At the PBEsol on HSE06 geometries level, the point defect Zn$_{\mathrm{Ge}}$ in rutile GeO$_2$ (charge +1, spin 3/2, about C2h symmetry, nucleus: Ge with 6 O at 1.82 to 1.93 Å, 1.93 Å from the atom with the most spin, mean of 2 alike) (remark: another electronic state than HSE06's; not a gapped ground state in this method; the isotropic part lacks core polarization) shows an isotropic component of the germanium-73 hyperfine tensor of 4.18 MHz and a b(⁷³Ge) (hyperfine tensor with A∥ = a + 2b) of -0.05 MHz.